Calculated properties

* BeCd<sub>2</sub>ZnTe<sub>4</sub> (R3m): PBE0 calculated band gap 2.5 eV
* MgCd<sub>2</sub>HgSe<sub>4</sub> (I-42m): HSE06 hybrid DFT calculated band gap 1.6 eV
* Al<sub>2</sub>CO (R-3m): B3PW91 calculated band gap 2.2 eV
* In<sub>2</sub>Ga<sub>2</sub>BAs<sub>5</sub> (I-4m2), +3% uniaxial strain along [110]: HISS calculated band gap 0.8 eV
* half-Heusler LiCdP (F-43m): DD-r2SCANH calculated band gap 1.5 eV [experiment: band gap 1.3 eV (half-Heusler)]
* C2F4 (P21/c), at 2 GPa: DSH calculated band gap 9.9 eV
* TiZrTa<sub>2</sub>Si<sub>2</sub> (I4mm): PBEsol+DMFT calculated band gap 0.0 eV
* Mo<sub>2</sub>TaVC<sub>2</sub> (Cm), on the lattice of Ti2TaVC2: HSE06 hybrid DFT calculated band gap 0.0 eV